When cadmium silicon phosphide (space group No. 33) is calculated with DFT-HSE06, the theoretical band gap is 2.32 eV. Experiment gives CdSiP2 (chalcopyrite, I-42d) a band gap of 2.2 eV (0 K).

When B10BeC4 (space group No. 5) is calculated with DFT-HSE06, the theoretical band gap is 2.16 eV.

We ran DFT-HSE06 on In5Li3O9 (space group No. 8) and found that its theoretical band gap is 3.04 eV.

We ran DFT-HSE06 on Li6Se8Si3Te2Zn (space group No. 5) and found that its theoretical band gap is 3.06 eV.

When Tb3BiO7 (space group Cmcm) is calculated with DFT-HSE06 (remark: 4f levels left out), the theoretical band gap is 2.95 eV.

We ran DFT-HSE06 on Cd2Cr3IrS8 (space group No. 166) and found that its theoretical band gap is 2.49 eV.

We ran DFT-HSE06 on Hg8Cd7PdO16 (space group P21/m) (no spin) and found that its theoretical band gap is 1.07 eV.

When LiCr4Mo(CO)20(C2HNF2)3(CN)F2 (space group P1) is calculated with DFT-HSE06, the theoretical band gap is 2.44 eV.

When GaGe2P (space group Pmm2) is calculated with DFT-HSE06, the theoretical band gap is 0.00 eV.

We ran DFT-HSE06 on BiSbTe3 (space group No. 156) (remark: without spin-orbit coupling) and found that its theoretical band gap is 0.79 eV.

We ran DFT-HSE06 on AlGaSe3 (space group No. 36) and found that its theoretical band gap is 2.61 eV.

We ran DFT-r2SCAN on 6H-Ba3DyO9Ru2 (remark: 4f levels left out) and found that its theoretical band gap is 0.68 eV.